{"compound": "ZrGaAl2", "space_group": "I4/mmm", "system": "at 10 GPa", "method": "r2SCAN meta-GGA", "change in cell volume [%]": -7.448}
{"compound": "tin(IV) selenide", "space_group": "R-3m", "system": "at p = 3 GPa", "method": "r2SCAN+rVV10", "change in cell volume [%]": -8.044}
{"compound": "CsGeSbI6", "space_group": "P312", "system": "at p = 4 GPa", "method": "HSE06 hybrid DFT", "change in cell volume [%]": -22.10}
{"compound": "YAsTe", "space_group": "P4/nmm", "system": "at 4.5 GPa", "method": "DFT (PBEsol)", "change in cell volume [%]": -5.329}
{"compound": "Ca3PbS4", "space_group": "P4/mmm", "system": "at 4 GPa", "method": "r2SCAN meta-GGA", "change in cell volume [%]": -5.697}
{"compound": "Sr2CdI6", "space_group": "P-31m", "system": "at p = 3 GPa", "method": "HSE06+D3", "change in cell volume [%]": -15.63}
{"compound": "φ-AgIn2", "space_group": "I4/mcm", "system": "at p = 0.5 GPa", "method": "r2SCAN meta-GGA", "change in cell volume [%]": -0.799}
{"compound": "calcite calcium carbonate", "system": "at p = 5 GPa", "method": "r2SCAN meta-GGA", "change in cell volume [%]": -5.435}
{"compound": "Ir4Cu3", "space_group": "R3", "system": "at 20 GPa", "method": "r2SCAN meta-GGA", "change in cell volume [%]": -6.130}
{"compound": "GaAlBAs3", "space_group": "P3m1", "system": "at p = 7.5 GPa", "method": "r2SCAN meta-GGA", "change in cell volume [%]": -7.271}
{"compound": "LaScNi2Sn2", "space_group": "P-3m1", "system": "at p = 2 GPa", "method": "r2SCAN meta-GGA", "change in cell volume [%]": -2.101}
{"compound": "HfZrTi2As2", "space_group": "I4mm", "system": "at p = 2.5 GPa", "method": "r2SCAN meta-GGA", "change in cell volume [%]": -1.631}
{"compound": "Pb2CdS2Se", "space_group": "P-3m1", "system": "at p = 2 GPa", "method": "r2SCAN meta-GGA", "change in cell volume [%]": -2.949}
{"compound": "6H-zinc sulphide", "space_group": "P6_3mc", "system": "at p = 1.5 GPa", "method": "r2SCAN meta-GGA", "change in cell volume [%]": -1.814}
{"compound": "Li3MoO3F3", "space_group": "R3", "system": "at p = 6 GPa", "method": "r2SCAN meta-GGA", "change in cell volume [%]": -7.191}
{"compound": "AlBAs2", "space_group": "R3m", "system": "at p = 20 GPa", "method": "r2SCAN meta-GGA", "change in cell volume [%]": -14.57}